Simulation summary

Q: What does r2SCAN+rVV10 give for MgHgSn2P4 in I-4?
A: The mean atomic volume is 25 Å3/atom.

Task: estimate the r2SCAN+rVV10 result for Sr2(CN2)Cl2 in No. 12.
Answer: total magnetic moment per atom 0.0 μB per atom

Task: estimate the r2SCAN result for LaCo2GeN(111) surface in No. 63.
Answer: E_surf 1.4 J m⁻²

Q: What does r2SCAN give for the (100) surface of Zr4Co2In5 in P2/m?
A: The electron work function is 4.5 eV.

Q: What does r2SCAN give for TiCo7 in P-6m2?
A: The E_form is 0.0 eV atom⁻¹.

Q: What does r2SCAN+U give for Mg11Mn2O13 in No. 71?
A: The E_form is -2.9 eV atom⁻¹.

Task: estimate the evGW0 from r2SCAN result for ordered ZnTe0.2Se0.8 in No. 119.
Answer: minimum direct band gap (evGW0) 2.56 eV

Task: estimate the r2SCAN+rVV10 result for the (010) surface of HgBiSb in C2/m.
Answer: electron work function 4.2 eV

Q: What does r2SCAN give for YSc(PO4)2 in No. 119?
A: The ρ is 3.98 g/cc, the energy above the convex hull of competing phases is 21 meV atom⁻¹ and the cohesive energy is 6.35 eV atom⁻¹.

Q: What does r2SCAN give for SrNb2O4 in No. 57?
A: The total magnetic moment per atom is 0.0 μB per atom.

Task: estimate the r2SCAN result for Ti3InO in Cmcm.
Answer: E_form -1.3 eV atom⁻¹

Task: estimate the HSE06 with spin-orbit coupling result for CaInSb in No. 63.
Answer: HSE06 band gap reduction due to spin-orbit coupling 0.00 eV and HSE06 gap w/o SOC 0.00 eV

Task: estimate the r2SCAN result for Sc3IrC4 in No. 12.
Answer: bulk elastic modulus 202 GPa

Q: What does GW (G0W0 from r2SCAN) give for zinc blende AlN?
A: The calculated band gap is 5.3 eV.
In the lab, AlN (F-43m) shows a band gap of 5.34 eV (zincblende).

Q: What does r2SCAN give for Ti2NbC3 in No. 71?
A: The total magnetic moment per atom is 0.0 μB per atom.

Task: estimate the r2SCAN result for BaSr2AlO4F(101) surface in No. 140.
Answer: E_vac − E_VBM 5.0 eV

Q: What does HSE06 give for NaBeAsO4 in No. 82?
A: The calculated smallest valence-to-conduction band separation at the same k-point is 6.82 eV.

Task: estimate the r2SCAN result for Y3Cu9Al2 in No. 71.
Answer: modulus of elasticity in shear 39 GPa and elastic modulus (E) 104 GPa

Task: estimate the r2SCAN result for Fe3Co in P4/mmm.
Answer: maximum atomic magnetic moment μ_max 2.87 Bohr magnetons, saturation magnetization 2.48 T, abs((N_↑ − N_↓)/(N_↑ + N_↓)) at EF 18 % and energy of the lowest non-ferromagnetic order relative to the ferromagnetic state 220 meV per magnetic atom
In experiments on Fe3Co (phase not stated), the saturation magnetisation is 2.504 T (298 K).

Q: What does G0W0 with the Bethe-Salpeter equation (from r2SCAN) give for C22H4O2F8 in No. 2?
A: The calculated G0W0+BSE optical gap is 2.28 eV, the lowest direct excitonic transition energy from G₀W₀ and the Bethe–Salpeter equation is 2.37 eV, the calculated Eb of the optical-gap exciton is 1.65 eV and the binding energy of the lowest-lying singlet exciton with one-shot GW energies is 1.65 eV.

Task: estimate the r2SCAN result for CuMnTeO6 in Pc.
Answer: maximum atomic magnetic moment μ_max 2.69 Bohr magnetons, saturation magnetization 0.25 T and energy of the lowest non-ferromagnetic order relative to the ferromagnetic state -28 meV per magnetic atom

Task: estimate the PBEsol+DMFT at 600 K with a fixed double counting, paramagnetic result for Fe2Co3 in I4/mmm.
Answer: calculated paramagnetic-phase band gap from dynamical mean-field theory 0.0 eV, largest DMFT instantaneous on-site magnetic moment (z component) 2.64 Bohr magnetons and largest dynamically screened local magnetic moment along a single axis in the paramagnetic phase (DMFT) 2.34 Bohr magnetons

Task: estimate the r2SCAN result for FeBe in No. 123.
Answer: ρ 5.62 g/cc, energy above the convex hull of competing phases 78 meV atom⁻¹, cohesive energy 4.33 eV atom⁻¹ and DOS(EF) 0.40 per eV per atom

Task: estimate the PBEsol result for Ti2GaN in P63/mmc.
Answer: modulus of elasticity in shear 118 GPa and elastic modulus (E) 287 GPa